Relaxed structures from a DFT study of As on Ga's site at the Ga core of the 30° Shockley partial in GaP (F-43m)

They can include metastable forms and reference structures, such as a clean host or a free molecule. Learned potentials proposed many of the starting structures, and made any amorphous part.

The defect in the dipole's cell (AsGa287P288), relaxed in r2SCAN:
576
Lattice="20.6184 -18.908 0.9328 19.5518 18.908 -0.8187 0 0 15.4207" pbc="T T T"
P 12.014 9.049 -0.34
Ga 27.623 9.82 -0.272
P 16.531 5.898 -0.168
Ga 25.449 6.66 -0.171
P 25.413 9.02 -0.189
Ga 14.259 9.828 -0.219
P 14.285 12.194 -0.196
P 21.059 2.741 -0.055
Ga 16.592 3.541 -0.103
Ga 23.276 3.525 -0.072
P 23.226 5.885 -0.128
Ga 18.763 6.675 -0.134
P 18.738 9.034 -0.15
Ga 20.966 9.814 -0.143
P 20.968 12.174 -0.113
Ga 16.529 12.971 -0.124
Ga 23.189 12.956 -0.141
P 23.213 15.317 -0.072
P 16.595 15.331 -0.045
Ga 18.836 16.133 -0.019
P 12.469 -0.443 0.141
Ga 14.623 0.398 0.055
Ga 21.173 0.383 0.054
Ga 25.829 -2.741 0.238
Ga 12.491 -2.809 0.277
P 28.17 -6.667 0.392
Ga 10.315 -6.062 0.449
P 30.427 -3.438 0.395
Ga 30.408 -5.827 0.485
P 10.345 -3.747 0.455
P 8.071 -6.745 0.573
Ga 5.864 -2.792 0.688
Ga 32.704 -2.706 0.819
P 5.909 -0.414 0.823
Ga 3.762 0.424 0.926
P 39.651 -0.407 1.054
Ga 37.449 0.397 1.107
P 32.885 -0.361 1.209
P 4.063 2.773 1.15
Ga 6.331 3.544 1.218
Ga 33.321 3.607 1.348
P 6.387 5.907 1.318
P 31.173 2.851 1.454
P 33.239 5.954 1.451
Ga 8.64 6.666 1.502
P 9.214 -0.605 1.616
P 10.983 2.697 1.626
Ga 28.769 6.719 1.617
P 28.749 9.066 1.636
Ga 10.895 9.865 1.562
Ga 13.21 3.532 1.737
P 13.16 5.894 1.663
Ga 15.399 6.68 1.745
P 15.385 9.042 1.722
Ga 24.299 9.807 1.744
P 17.714 2.747 1.848
Ga 26.597 3.514 1.845
P 19.881 5.888 1.802
P 26.572 5.883 1.753
Ga 22.106 6.668 1.796
P 22.078 9.027 1.781
Ga 17.621 9.821 1.775
P 17.637 12.183 1.806
P 24.294 12.165 1.769
Ga 19.868 12.968 1.824
P 28.88 -0.365 1.899
P 24.384 2.741 1.859
Ga 19.938 3.529 1.861
P 19.92 15.33 1.901
Ga 22.146 16.129 1.884
P 15.645 -0.4 2.036
P 22.314 -0.406 1.982
Ga 11.303 0.373 1.995
Ga 17.855 0.392 1.996
Ga 24.526 0.383 1.952
P 18.03 -16.141 2.097
Ga 20.249 -15.343 2.077
P 20.229 -3.544 2.11
Ga 15.775 -2.758 2.134
Ga 22.453 -2.763 2.115
P 20.306 -12.982 2.155
Ga 15.892 -12.17 2.202
Ga 22.536 -12.195 2.17
P 15.881 -9.817 2.235
P 22.555 -9.833 2.2
Ga 18.099 -9.038 2.196
Ga 24.79 -9.049 2.246
P 18.069 -6.682 2.185
P 24.781 -6.687 2.222
Ga 20.292 -5.901 2.172
P 13.57 -3.562 2.221
P 26.974 -3.529 2.207
Ga 29.206 -2.69 2.245
Ga 30.956 0.636 2.197
Ga 13.613 -5.921 2.26
Ga 27.018 -5.891 2.292
Ga 9.19 -2.893 2.307
P 29.281 -9.861 2.395
Ga 11.424 -9.077 2.364
P 11.405 -6.728 2.396
P 31.533 -6.662 2.447
Ga 6.957 -5.965 2.512
P 6.974 -3.612 2.562
Ga 7.216 0.39 2.63
Ga 33.786 -5.907 2.655
P 33.84 -3.543 2.736
Ga 36.107 -2.777 2.822
P 2.737 -0.409 2.859
Ga 0.54 0.404 2.913
P 36.346 -0.417 3.018
Ga 34.154 0.366 3.107
P 7.5 2.71 3.132
P 34.284 2.757 3.29
As 29.798 3.694 3.379
Ga 32.158 6.733 3.407
Ga 9.779 3.447 3.479
P 9.775 5.837 3.461
P 12.015 9.046 3.516
P 29.913 6.088 3.565
Ga 12.013 6.667 3.565
Ga 14.258 9.83 3.637
Ga 27.629 9.828 3.577
P 14.344 2.742 3.707
P 16.525 5.89 3.688
P 23.224 5.887 3.723
Ga 18.759 6.671 3.722
Ga 25.443 6.675 3.674
P 18.739 9.032 3.705
P 25.414 9.034 3.662
Ga 20.968 9.816 3.712
P 14.279 12.198 3.662
P 20.98 12.179 3.74
Ga 16.521 12.973 3.735
Ga 23.205 12.967 3.712
P 21.057 2.742 3.799
P 27.49 2.674 3.847
Ga 16.581 3.53 3.756
Ga 23.269 3.527 3.782
P 16.577 15.334 3.82
P 23.258 15.332 3.78
Ga 18.816 16.13 3.841
P 18.996 -0.402 3.916
P 25.569 -0.443 3.92
Ga 27.752 0.341 3.859
Ga 14.47 0.391 3.934
Ga 21.202 0.385 3.901
P 21.341 -16.137 4.002
Ga 16.934 -15.345 4.048
Ga 23.577 -15.339 4.018
Ga 19.112 -2.758 4.029
P 12.227 -0.419 4.04
P 16.976 -12.981 4.119
P 23.646 -12.979 4.102
Ga 19.195 -12.194 4.091
P 19.203 -9.833 4.123
Ga 21.429 -9.052 4.124
P 21.406 -6.695 4.109
Ga 16.957 -5.902 4.115
Ga 23.636 -5.919 4.136
P 23.57 -3.567 4.067
P 16.899 -3.546 4.057
Ga 12.438 -2.774 4.137
Ga 25.796 -2.78 4.104
Ga 25.887 -12.197 4.169
P 25.919 -9.83 4.188
Ga 14.772 -9.04 4.174
P 14.743 -6.689 4.172
P 28.173 -6.662 4.246
P 30.438 -3.436 4.242
P 12.562 -9.835 4.255
Ga 28.162 -9.041 4.295
Ga 10.26 -5.907 4.312
Ga 30.413 -5.826 4.336
P 10.221 -3.515 4.325
P 8.061 -6.725 4.426
Ga 5.936 -2.792 4.537
P 6.19 -0.424 4.632
Ga 32.724 -2.716 4.663
Ga 3.944 0.396 4.748
Ga 30.981 0.636 4.672
P 39.584 -0.408 4.927
Ga 37.384 0.4 4.992
P 4.094 2.759 4.996
P 33.044 -0.384 5.054
Ga 6.35 3.532 5.058
Ga 33.169 3.63 5.199
P 6.398 5.9 5.162
P 30.934 2.922 5.323
P 33.225 5.968 5.326
Ga 8.646 6.665 5.349
Ga 10.895 9.867 5.416
P 10.942 2.673 5.506
P 13.149 5.877 5.522
Ga 28.738 6.725 5.511
P 28.735 9.071 5.493
Ga 13.191 3.508 5.602
P 26.536 5.893 5.603
Ga 15.392 6.67 5.6
P 15.382 9.034 5.575
P 22.075 9.025 5.636
Ga 17.62 9.816 5.628
Ga 24.296 9.804 5.599
P 24.288 12.16 5.629
P 29.064 -0.332 5.736
P 17.717 2.746 5.701
Ga 19.938 3.529 5.717
Ga 26.477 3.531 5.713
P 19.88 5.887 5.657
Ga 22.105 6.666 5.65
P 17.639 12.179 5.656
Ga 19.871 12.968 5.674
P 19.926 15.33 5.745
Ga 22.153 16.134 5.723
P 15.665 -0.406 5.833
Ga 17.869 0.39 5.818
Ga 24.482 0.381 5.833
P 24.298 2.737 5.756
Ga 20.234 -15.341 5.94
P 22.282 -0.415 5.856
P 18.01 -16.141 5.966
P 20.299 -12.98 6.014
Ga 22.529 -12.189 6.028
P 18.064 -6.685 6.047
Ga 20.287 -5.907 6.032
P 13.572 -3.569 6.043
P 20.221 -3.55 5.973
Ga 15.776 -2.764 5.974
Ga 22.443 -2.769 5.976
Ga 11.173 0.364 6.045
Ga 15.888 -12.174 6.064
P 15.874 -9.82 6.097
P 22.554 -9.828 6.056
Ga 18.093 -9.043 6.056
Ga 24.791 -9.045 6.104
P 24.786 -6.681 6.078
Ga 13.614 -5.928 6.1
Ga 27.026 -5.883 6.149
P 26.995 -3.517 6.059
Ga 29.236 -2.67 6.095
P 29.283 -9.862 6.247
Ga 11.417 -9.09 6.184
P 11.406 -6.739 6.186
P 31.53 -6.66 6.302
Ga 6.95 -5.976 6.379
Ga 9.157 -2.891 6.375
Ga 33.78 -5.9 6.515
P 6.95 -3.628 6.455
P 33.824 -3.534 6.605
P 2.768 -0.402 6.648
Ga 36.087 -2.761 6.688
Ga 0.565 0.403 6.718
Ga 7.085 0.408 6.684
P 36.264 -0.396 6.912
Ga 34.051 0.426 7.03
P 7.465 2.737 7.009
P 9.156 -0.599 7.061
P 34.201 2.794 7.136
Ga 9.757 3.467 7.348
Ga 29.847 3.612 7.337
P 9.767 5.85 7.318
Ga 32.092 6.73 7.271
P 29.873 5.96 7.393
Ga 12.01 6.671 7.42
P 12.015 9.049 7.37
Ga 27.615 9.827 7.435
P 16.53 5.897 7.543
Ga 25.427 6.673 7.534
P 25.404 9.029 7.521
Ga 14.26 9.829 7.489
P 14.285 12.195 7.511
Ga 27.866 0.423 7.629
P 14.367 2.742 7.561
P 27.679 2.775 7.577
Ga 16.591 3.541 7.61
P 23.209 5.886 7.586
Ga 18.762 6.674 7.578
P 18.738 9.033 7.561
Ga 20.966 9.814 7.568
P 20.969 12.174 7.596
Ga 16.528 12.973 7.584
Ga 23.19 12.956 7.569
P 23.213 15.316 7.638
P 25.654 -0.394 7.741
P 21.022 2.737 7.676
Ga 23.223 3.527 7.67
P 16.593 15.334 7.663
Ga 18.834 16.134 7.69
P 21.348 -16.139 7.847
P 18.952 -0.404 7.782
Ga 14.623 0.397 7.767
Ga 21.165 0.379 7.769
Ga 16.885 -15.344 7.896
Ga 23.586 -15.343 7.861
P 23.649 -12.982 7.949
P 16.878 -3.546 7.916
P 23.593 -3.544 7.919
Ga 19.094 -2.76 7.887
Ga 25.824 -2.747 7.947
P 12.469 -0.443 7.852
P 16.967 -12.981 7.98
Ga 19.19 -12.195 7.95
Ga 25.893 -12.208 8.017
P 19.205 -9.833 7.979
P 25.919 -9.839 8.041
Ga 14.749 -9.049 8.033
Ga 21.432 -9.047 7.981
P 14.721 -6.692 8.03
P 21.416 -6.687 7.964
Ga 16.94 -5.905 7.972
Ga 23.647 -5.903 7.99
Ga 12.491 -2.81 7.988
P 12.526 -9.824 8.115
Ga 28.161 -9.048 8.15
P 28.169 -6.67 8.104
P 30.426 -3.447 8.103
Ga 10.315 -6.064 8.158
Ga 30.408 -5.833 8.195
P 10.345 -3.749 8.165
P 8.068 -6.74 8.282
Ga 5.865 -2.793 8.398
Ga 32.695 -2.7 8.532
P 5.91 -0.415 8.532
Ga 3.763 0.423 8.636
P 39.644 -0.405 8.763
Ga 37.439 0.397 8.815
P 32.87 -0.354 8.925
P 4.069 2.771 8.857
Ga 6.335 3.543 8.926
P 6.389 5.906 9.028
Ga 33.154 3.602 9.114
P 33.202 5.951 9.175
Ga 8.642 6.665 9.212
P 9.215 -0.606 9.325
P 10.983 2.697 9.337
P 30.941 2.877 9.259
Ga 28.75 6.732 9.332
P 28.74 9.076 9.342
Ga 10.895 9.863 9.273
Ga 13.209 3.533 9.448
P 13.16 5.895 9.373
P 15.384 9.042 9.431
Ga 26.601 3.54 9.527
P 19.877 5.889 9.518
P 26.553 5.902 9.451
Ga 15.399 6.68 9.455
Ga 22.102 6.672 9.512
P 22.076 9.03 9.495
Ga 17.621 9.822 9.485
Ga 24.297 9.81 9.458
P 17.637 12.183 9.514
P 24.294 12.167 9.481
Ga 19.868 12.968 9.533
P 28.88 -0.391 9.598
P 17.704 2.746 9.568
P 24.391 2.747 9.575
Ga 19.922 3.53 9.59
P 19.921 15.33 9.609
Ga 22.147 16.128 9.593
P 15.642 -0.401 9.748
P 22.316 -0.404 9.694
Ga 11.303 0.373 9.705
Ga 17.852 0.391 9.71
Ga 24.528 0.389 9.661
P 18.002 -16.14 9.8
Ga 20.231 -15.344 9.782
P 20.23 -3.545 9.821
Ga 15.773 -2.76 9.846
Ga 22.454 -2.76 9.826
P 20.301 -12.983 9.866
Ga 15.866 -12.182 9.92
Ga 22.532 -12.197 9.881
P 15.868 -9.827 9.948
P 22.553 -9.835 9.911
Ga 18.09 -9.045 9.908
P 18.066 -6.686 9.896
P 24.778 -6.689 9.933
Ga 20.29 -5.903 9.883
P 13.569 -3.563 9.932
P 26.971 -3.535 9.916
Ga 30.938 0.627 9.936
Ga 24.788 -9.051 9.957
Ga 13.61 -5.923 9.971
Ga 27.015 -5.896 10.004
Ga 9.19 -2.894 10.017
Ga 29.203 -2.708 9.954
P 29.282 -9.862 10.105
Ga 11.417 -9.077 10.077
P 11.403 -6.728 10.107
P 31.534 -6.664 10.157
Ga 6.956 -5.963 10.224
P 6.974 -3.611 10.273
Ga 7.216 0.389 10.34
Ga 33.787 -5.908 10.362
P 33.841 -3.546 10.441
Ga 36.107 -2.776 10.532
P 2.738 -0.41 10.568
Ga 0.54 0.402 10.619
P 36.342 -0.417 10.727
Ga 34.148 0.364 10.819
P 7.501 2.709 10.843
P 34.249 2.757 10.996
Ga 32.099 6.72 11.125
Ga 9.779 3.446 11.19
Ga 29.886 3.691 11.218
P 9.775 5.836 11.171
P 29.861 6.016 11.248
P 12.015 9.047 11.227
Ga 12.012 6.667 11.276
Ga 14.258 9.83 11.347
Ga 27.632 9.83 11.292
P 14.339 2.742 11.42
P 27.727 2.758 11.438
P 16.523 5.891 11.401
P 23.227 5.89 11.436
Ga 18.757 6.674 11.436
Ga 25.445 6.679 11.387
P 18.738 9.035 11.416
P 25.416 9.037 11.374
Ga 20.967 9.819 11.425
P 14.279 12.196 11.37
Ga 16.522 12.971 11.444
Ga 23.205 12.967 11.425
Ga 27.8 0.375 11.547
P 21.071 2.745 11.515
Ga 16.573 3.531 11.472
Ga 23.289 3.53 11.501
P 20.979 12.181 11.451
P 16.58 15.332 11.527
P 23.258 15.332 11.491
Ga 18.819 16.129 11.549
P 18.998 -0.401 11.628
P 25.603 -0.403 11.626
Ga 14.468 0.392 11.646
Ga 21.205 0.388 11.613
P 21.347 -16.139 11.696
Ga 16.907 -15.348 11.749
Ga 23.582 -15.34 11.72
Ga 19.112 -2.759 11.74
P 16.967 -12.983 11.83
P 23.648 -12.979 11.81
Ga 19.189 -12.194 11.801
P 19.202 -9.832 11.833
Ga 21.43 -9.047 11.834
P 21.412 -6.687 11.819
Ga 16.953 -5.906 11.825
Ga 23.643 -5.906 11.846
P 16.899 -3.548 11.768
P 23.586 -3.548 11.776
Ga 12.437 -2.773 11.848
Ga 25.817 -2.753 11.811
P 12.226 -0.419 11.751
Ga 25.889 -12.197 11.878
P 25.92 -9.83 11.897
Ga 14.76 -9.052 11.888
P 14.738 -6.697 11.882
P 12.548 -9.845 11.971
Ga 28.163 -9.042 12.005
P 28.173 -6.664 11.957
Ga 10.26 -5.905 12.024
Ga 30.414 -5.829 12.047
P 10.22 -3.514 12.036
P 30.442 -3.44 11.953
P 8.061 -6.723 12.139
Ga 5.936 -2.792 12.248
P 6.19 -0.424 12.342
Ga 32.734 -2.73 12.374
Ga 31.013 0.627 12.42
Ga 3.944 0.396 12.457
P 39.589 -0.411 12.634
Ga 37.391 0.397 12.698
P 4.093 2.76 12.703
P 33.065 -0.409 12.768
Ga 6.349 3.532 12.767
P 6.398 5.899 12.872
Ga 33.2 3.611 12.953
P 33.217 5.958 13.03
P 30.999 2.878 13.095
Ga 8.645 6.665 13.06
Ga 10.895 9.867 13.127
P 10.939 2.673 13.218
P 13.147 5.878 13.233
Ga 28.761 6.729 13.208
P 28.745 9.074 13.206
Ga 13.186 3.509 13.314
P 26.561 5.903 13.309
Ga 15.39 6.671 13.311
P 15.381 9.036 13.286
P 22.077 9.026 13.348
Ga 17.619 9.817 13.34
Ga 24.3 9.801 13.314
P 24.289 12.159 13.342
P 29.071 -0.332 13.446
P 17.72 2.748 13.411
P 24.408 2.749 13.434
Ga 19.943 3.53 13.427
Ga 26.623 3.542 13.372
P 19.885 5.889 13.368
Ga 22.111 6.668 13.363
P 17.639 12.179 13.367
Ga 19.87 12.968 13.385
Ga 22.153 16.134 13.434
P 15.666 -0.405 13.543
Ga 17.87 0.392 13.528
Ga 24.502 0.389 13.541
P 19.927 15.33 13.456
P 18.037 -16.143 13.643
Ga 20.252 -15.34 13.631
P 22.298 -0.404 13.564
P 20.304 -12.979 13.718
Ga 22.532 -12.187 13.735
Ga 20.29 -5.902 13.741
P 20.229 -3.543 13.682
Ga 15.777 -2.763 13.683
Ga 22.452 -2.76 13.685
Ga 15.878 -12.178 13.774
P 15.874 -9.822 13.807
P 22.556 -9.825 13.765
Ga 18.094 -9.041 13.766
Ga 24.793 -9.042 13.813
P 18.067 -6.683 13.756
P 24.788 -6.678 13.788
Ga 13.616 -5.926 13.81
P 13.573 -3.567 13.753
P 26.998 -3.513 13.768
Ga 29.237 -2.669 13.803
Ga 11.172 0.364 13.755
Ga 11.421 -9.081 13.9
P 11.407 -6.733 13.898
Ga 27.027 -5.879 13.857
P 29.283 -9.862 13.957
P 31.531 -6.66 14.015
Ga 6.951 -5.976 14.092
Ga 9.156 -2.89 14.086
Ga 33.783 -5.907 14.227
P 6.95 -3.628 14.167
P 33.833 -3.545 14.317
Ga 36.095 -2.768 14.398
P 2.77 -0.402 14.358
Ga 0.567 0.404 14.428
Ga 7.083 0.409 14.395
P 36.283 -0.405 14.623
Ga 34.075 0.42 14.738
P 7.461 2.738 14.72
P 9.155 -0.598 14.773
P 34.327 2.781 14.819
P 9.766 5.85 15.029
Ga 32.102 6.726 14.978
Ga 9.754 3.467 15.059
Ga 29.933 3.583 15.071
P 29.888 5.943 15.101
Ga 12.008 6.671 15.131
Ga 27.877 0.429 15.34
P 14.367 2.743 15.27
P 27.738 2.783 15.313
P 18.959 -0.4 15.489
P 25.664 -0.388 15.453
P 21.35 -16.138 15.552
Ga 16.971 -15.341 15.585
Ga 23.587 -15.342 15.569
P 16.881 -3.543 15.625
P 23.598 -3.539 15.629
Ga 19.098 -2.757 15.596
P 16.985 -12.977 15.682
P 23.65 -12.981 15.657
Ga 19.201 -12.188 15.656
Ga 25.893 -12.207 15.726
P 19.212 -9.827 15.687
Ga 14.754 -9.047 15.743
Ga 21.437 -9.043 15.69
P 14.724 -6.689 15.74
P 21.42 -6.683 15.674
Ga 16.943 -5.902 15.682
Ga 23.651 -5.899 15.7
P 12.533 -9.826 15.826
P 25.92 -9.837 15.75
Ga 28.162 -9.046 15.859
